r2SCAN+rVV10 predicts that the reaction Ge-S + H2S → Ge-SH + H-S of one molecule with one Ge-S bond in amorphous phase of GeS2 (before reaction, molecule adjacent to a single bond of length 2.14 Å selected for low TS energy, target Ge bound to 3 S, departing S bound to 2 Ge with a bond angle of 100°) (remark: a learned potential made the glass) has a distance between the attacked Ge and the leaving S of 2.19 Å, a distance of the molecule's sulfur atom from the attacked germanium atom of 2.43 Å, an internuclear distance r from the transferred H to the S of the attacking molecule of 1.39 Å and a distance between the leaving S and the transferred H of 3.51 Å.